single Bi adatom on a freestanding 1T-ZrS2 monolayer was studied in HSE06 (remark: such sites, shapes and spins missed their lab check), where its separation between the Bi atom and its closest neighbour, S, for q = -1 equals 2.52 Å, its Δz of Bi above the outermost atomic plane (q = -1) equals 1.40 Å and its Bader net charge on bismuth in charge state -1 equals 0.22 e.